Compound; Symmetry; Case; Theory; Remark; Result
cubic Y2O3; Ia-3; germanium substitutional on yttrium (Ge_{Y}), charge -1, on the Y site with 6 O at 2.28 Å, atom: O with 1 Ge at 2.01 Å and 3 Y at 2.26 to 2.33 Å, 2.0 Å from the defect; PBEsol ΔSCF on r2SCAN geometries; such values missed their lab check; O 1s binding energy shift with respect to the pristine bulk 0.07 eV
polar orthorhombic (Pca21) ZrO2 with Al on 6.25% of the cation sites and compensating vacancies on 1.56% of the O sites; -; clamped to the polar phase's (001) plane at -1% biaxial strain, in its own lowest orientation, one quasi-random Zr30Al2O63 cell; PBEsol; not checked against measurements; energy difference from the polar Pca2_1 film, E − E_film(Pca2_1) 0.0 meV per formula unit
gas-phase dissociation ZnMe(SiH3)⁻ → Zn(SiH3) + CH3⁻; -; -; ωB97M-V//ωB97X-D3(BJ); "not checked against measurements; the ion is at best metastable"; dissociation energy (T = 0 K) 2.90 eV
gas-phase reaction TeH(tBu) → Te + isobutane; -; -; PBE0-D3(BJ); "not checked against measurements; the products need a change of spin"; "HTS − H_reactants at 298 K, single step 156.1 kJ mol⁻¹; Δ‡S (one step, 298 K, 1 bar) 0 J/(mol K)"
otherwise H-passivated Si(001)-2×1 surface with rebonded SB steps; -; "reaction SiH4(g) → SiH3* + H* (dissociative adsorption; SiH3 goes to the Ge atom and H to the Si atom) at two neighbouring rebonded atoms at a step's foot (bare Si and bare Ge), surface supercell of 4.73 nm²"; r2SCAN+rVV10; -; "TS distance between the Si and Ge atoms that become bonded 3.14 Å; TS distance between the H and Si atoms that become bonded 1.80 Å; d(Si–H) at the TS (bond cleaved) 1.62 Å; lower bound on the magnitude of the imaginary frequency at the transition state 75 cm^-1"
amorphous In-Ga-O with In:Ga = 1:1; -; "Ga atom (neighbours O at 1.79, 1.85 and 1.87 Å; H at 1.65 Å; nearest metal Ga at 2.83 Å; 1.65 Å from the defect) at an O vacancy holding two H (charge +2; as one H on metal and a hydroxyl; the missing O was bonded to 1 In and 2 Ga; nearest metals In at 2.0 Å, Ga at 2.2 Å, Ga at 2.2 Å, Ga at 3.2 Å and In at 3.3 Å)"; HSE06 ΔSCF on r2SCAN geometries; "not checked against measurements; a learned potential made the glass; the structure isn't a minimum in HSE06; without the cell's charged background, about 0.2 eV higher per unit of positive charge"; core-electron binding energy shift ΔCEBE of Ga 2p from the Ga mean in the defect-free film 0.17 eV
layered hexagonal (held flat) GaN with Lu on 33.3% of the cation sites; -; stress-free, one quasi-random Ga32Lu16N48 cell; PBEsol; not checked against measurements; ΔE relative to wurtzite 217.5 meV per formula unit
amorphous In-Zn-O with In:Zn = 1:1; -; "In atom (with a share of the trapped electrons; neighbours O at 2.22, 2.33 and 2.38 Å; nearest metal Zn at 3.20 Å; 1.74 Å from the defect) at an O vacancy (charge 0; the missing O was bonded to 2 In and 1 Zn; nearest metals In at 1.7 Å, Zn at 2.0 Å, In at 2.2 Å, In at 3.1 Å and Zn at 3.8 Å)"; HSE06 on r2SCAN geometries; "such values missed their lab check, which had only other elements; a learned potential made the glass"; "C_Q (e²qQ/h) of ¹¹⁵In -259 MHz; quadrupole asymmetry parameter η 0.62"
gas-phase dissociation iPr-amd → (CH3)2CHNC(CH3)NC(CH3)2 + H; -; parent molecule: the neutral radical of the N,N'-diisopropylacetamidinato ligand; B2GP-PLYP-D3(BJ)//ωB97X-D3(BJ); not checked against measurements; bond dissociation energy at 0 K 1.15 eV
amorphous In-Ga-Zn oxide (In:Ga:Zn = 3:1:1); -; "O atom (bonded to 4 In; 3.06 Å from the defect) at an O vacancy (charge +2; the missing O was bonded to 1 In and 2 Ga; nearest metals Ga at 2.0 Å, In at 2.1 Å, Ga at 2.3 Å, Zn at 2.7 Å and In at 3.4 Å)"; LAK on r2SCAN geometries; "such values missed their lab check; a learned potential made the glass"; electric quadrupole coupling constant C_Q of the O-17 nucleus 1.57 MHz
Zn12Sc; I4/mmm; r²SCAN geometry; HSE06 + Boltzmann transport with a constant mean free path; not checked against measurements; "three-axis average of the transverse orbital MR at a field-mean free path product of 100 T nm 3.0 %; three-axis average of the transverse orbital MR at a field-mean free path product of 1000 T nm 73 %; longitudinal orbital magnetoresistance Δρ/ρ at Bℓ = 100 T nm, averaged over three axes 1.9 %; longitudinal orbital magnetoresistance Δρ/ρ at Bℓ = 1000 T nm, averaged over three axes 31 %"
SiOCH, modeled as methylated amorphous SiO2 with 2.8 Si-CH3 and 1.4 OH per nm²; -; tricarbonyl(2,3-dimethylbutadiene)ruthenium adsorbed, supercell area of 1.45 nm²; transition-state theory on ωB97M-V//r2SCAN+rVV10; "not checked against measurements; one patch of a glass that a learned potential made; the slab may have a lower form"; "log10 k_des (k_des in s⁻¹) for desorption of the intact molecule at 150 °C 11.3; log10 k_des (k_des in s⁻¹) for desorption of the intact molecule at 250 °C 12.7"
La replacing Hf in amorphous HfO2 between ruthenium (0001) electrodes; -; 2.6 angstrom from the electrode's outer atomic plane at interface no. 1, bonding partners 5 O and 3 Ru, 10.5×10¹³ per square centimetre; PBEsol; one site in one model; "number of electrons transferred from the defect to the electrode (Bader) -0.32; net atomic charge of La from Bader analysis 1.92 e"
gas-phase reaction Ge(SH)4 → Ge(SH)3 + SH; -; -; ωB97M(2)//PBE0-D3(BJ); not checked against measurements; BDE_298 307.7 kJ mol⁻¹
neutral aqueous hydrolysis of Ga(OH)2(H2O)–PH2 (a cluster mimicking GaP) at the Ga–P bond; -; no further explicit waters, etchant at 1 mol/L, hydrolysis; DLPNO-CCSD(T)/CBS//B3LYP-D4 plus ωB97M-V/SMD solvation; "this method missed its lab check; includes the metal's uptake of water; the metal may hold too few waters"; "ΔG of the reactant complex vs. separated reactants (25 °C) 7.8 kJ mol⁻¹; Gibbs energy of the first transition state relative to the separated reactants (2 H transfers, 25 °C) 92.4 kJ/mol; free-energy change at 25 °C from the separated reactants to the intermediate with the bond unbroken and no new group besides water on the metal 17.2 kJ mol⁻¹; ΔG(separated reactants → product complex) at 25 °C 7.1 kJ mol⁻¹"
H-covered Si(110) surface, apart from the reacting sites; -; reaction SiH3CH3(g) → SiH3* + CH3* (dissociative adsorption) at two bonded surface atoms (bare Si and bare Si), surface supercell of 1.25 nm²; transition-state theory on HSE06-D3(BJ)//r2SCAN+rVV10 with a ωB97M-V cluster correction; r2SCAN+rVV10 missed its lab check on barriers; "log rate (base 10, s⁻¹ per free site) with the gas at 1 Torr as the initial state, at 400 °C -5.2; log rate (base 10, s⁻¹ per free site) with the gas at 1 Torr as the initial state, at 600 °C -3.6; log rate (base 10, s⁻¹ per free site) with the gas at 1 Torr as the initial state, at 800 °C -2.6; log rate (base 10, s⁻¹ per free site) with the gas at 1 Torr as the initial state, at 1000 °C -1.9; log10 of the rate coefficient in s⁻¹ for crossing the barrier out of the adsorbed state at 400 °C 2.0; log10 of the rate coefficient in s⁻¹ for crossing the barrier out of the adsorbed state at 600 °C 4.3"
pair of neutral Sr and I atoms in vacuum; -; lowest electronic state found, relative to the separated-atom limit; scalar-relativistic ωB97M-V; not checked against measurements; "pair potential V(r) at r = 0.8 Å 615.2 eV; pair potential V(r) at r = 0.9 Å 391.9 eV; pair potential V(r) at r = 1 Å 261.8 eV; pair potential V(r) at r = 1.1 Å 180.6 eV; pair potential V(r) at r = 1.2 Å 126.5 eV; pair potential V(r) at r = 1.3 Å 89.32 eV"
gas-phase reaction Hf(nPr)Cl3 → HfHCl3 + propene; -; -; ωB97M-V//PBE0-D3(BJ); not checked against measurements; "reaction enthalpy ΔHr at T = 298 K 125.2 kJ mol⁻¹; reaction free energy at 298 K and 1 bar 77 kJ mol⁻¹; reaction free energy at 500 K and 1 bar 42 kJ mol⁻¹; reaction free energy at 700 K and 1 bar 7 kJ mol⁻¹"
bare W(110); -; "reaction Mo(CO)6 → Mo(CO)5* + CO* at a full inhibitor layer of 3-hexyne (bound by hexyne → C6H9* + ½ H2; 3.4 per nm²), 1.48 nm² cell, gas at 10 Pa"; transition-state theory on rev-vdW-DF2//r2SCAN+rVV10; "not checked against measurements; a structure isn't fully relaxed; from a constrained structure, not a true saddle; with estimated vibrations"; "Arrhenius activation energy referenced to the adsorbed state at 250 °C 2.34 eV; log10 of the first-order rate constant for reaction of the adsorbed species, in s⁻¹, at 250 °C -12.6; log10 of the site-normalized forward reaction rate in s⁻¹ at 250 °C, treating the reaction as irreversible -22.5"
a 3-atom Rh cluster on monolayer WS2; -; unreacted with the surface; PBEsol; the same calculation in r2SCAN+rVV10 missed its lab check; energy of the heaped or upright form less the flat-lying form 0.80 eV
clean Mo(110); -; "reaction C2H3O* + H2O → C2H4O + OH* at a full inhibitor layer of acetic acid (bound by AcOH → C2H3O* + O* + ½ H2; 3.9 per nm²), in-plane cell area 1.54 nm², pressure of the gas 10 Pa"; transition-state theory on rev-vdW-DF2//r2SCAN+rVV10; "r2SCAN+rVV10 missed its lab check on layers' densities and losses; the loss may only thin the layer"; "log10 of the net turnover frequency in s⁻¹ at 150 °C, neglecting competing reactions -4.4; log10 of the net turnover frequency in s⁻¹ at 250 °C, neglecting competing reactions -3.7; log10 of the net turnover frequency in s⁻¹ at 350 °C, neglecting competing reactions -3.1; log10 of the net turnover frequency in s⁻¹ at 450 °C, neglecting competing reactions -2.7"
gaseous MnO2Cl⁻; -; anion of: chlorodioxomanganese; ωB97M-V//ωB97X-D3(BJ); a ground state's spin is unsure; multiplicity of the electronic ground state 4
breakup of the free negative ion GeF2(NH2)⁻ into GeF(NH2)⁻ and F fragments; -; -; ωB97M-V//ωB97X-D3(BJ); not checked against measurements; dissociation energy (T = 0 K) 5.81 eV
wurtzite AlN co-doped with Ca (16.7% of cation sites) and Ti (16.7% of cation sites); -; zero stress, one Al32Ca8Ti8N48 special quasirandom structure (SQS), single-domain; r2SCAN; not checked against measurements; "piezoelectric tensor element e33 1.37 C/m²; piezoelectric tensor element e31 -0.59 C/m²; piezoelectric tensor element e15 -0.27 C/m²; effective e31 of a clamped film -1.21 C/m²"
D019 Ni3Zr; P63/mmc; r²SCAN geometry; HSE06; -; average Fermi velocity 4.58 ×10⁵ m/s
the gas-phase reaction ZnH(OH) → Zn + H2O; -; -; transition-state theory on CCSD(T)//PBE0-D3(BJ); not checked against measurements; "log10 of the high-pressure-limit unimolecular rate constant k∞ in s⁻¹ at 200 °C -16.0; log10 of the high-pressure-limit unimolecular rate constant k∞ in s⁻¹ at 300 °C -10.7; log10 of the high-pressure-limit unimolecular rate constant k∞ in s⁻¹ at 400 °C -7.0"
substitutional germanium impurity on a host site 4.5 Å below the stepped (211) face of rhodium; -; -; BEEF-vdW on rescaled rev-vdW-DF2 geometries; the same calculation in rev-vdW-DF2 missed its lab check on pure metals; energy to replace one rhodium atom with germanium using the elemental solids as reservoirs -0.61 eV
an isolated pair of neutral Ba and W atoms; -; lowest electronic state found, positive if the W end is positive; scalar-relativistic r2SCAN; -; "dipole moment function μ(R) at R = 1.5 Å -0.82 D; dipole moment function μ(R) at R = 1.6 Å -0.94 D; dipole moment function μ(R) at R = 1.8 Å -1.77 D; dipole moment function μ(R) at R = 2 Å -3.31 D; dipole moment function μ(R) at R = 2.2 Å -6.00 D; dipole moment function μ(R) at R = 2.4 Å -6.44 D"
gas-phase abstraction Ir(MeCp)(chd) + OH → Ir(cyclo[C(CH2)CHCHCHCH])(chd) + H2O; -; chd: 1,3-cyclohexadiene; ωB97X-D3(BJ); -; "S(TS) − S(separated reactants) at 298 K and 1 bar on the doublet spin surface -128.0 J/(mol K); ΔE_ZPE (doublet TS minus separated reactants) -3.0 kJ mol⁻¹"
Al_6 on clean Ge(100)-p(2×2) with buckled dimers; -; best structure from the search, no reaction with the substrate; PBEsol; "the same calculation in r2SCAN+rVV10 missed its lab check; may include a change of the surface itself; a larger cell may hold a lower, longer shape; rests on an intact structure that is metastable against reacting with the surface; the flat form isn't level"; energy cost of splitting off one atom as an isolated adatom -0.08 eV
TiCl4 adsorbed on AlN(10-10), with one NH2 on each top Al and one H on each top N; -; coverage 1.08 per nm², intact; ωB97M-V//r2SCAN+rVV10; not checked against measurements; energy of adsorption, negative when adsorption is favorable -1.80 eV
a-HfO2 slab with 6.7 surface OH per nm²; -; methoxytrimethylsilane adsorbed, supercell area of 1.19 nm²; transition-state theory on HSE06-D3(BJ)//r2SCAN+rVV10; "not checked against measurements; one patch of a glass that a learned potential made"; "Ea(molecular desorption, 250 °C) in the Arrhenius rate law 1.28 eV; log10 k_des (k_des in s⁻¹) for desorption of the intact molecule at 150 °C 3.6; log10 k_des (k_des in s⁻¹) for desorption of the intact molecule at 250 °C 6.5; log10 k_des (k_des in s⁻¹) for desorption of the intact molecule at 350 °C 8.4; log10 k_des (k_des in s⁻¹) for desorption of the intact molecule at 450 °C 9.8"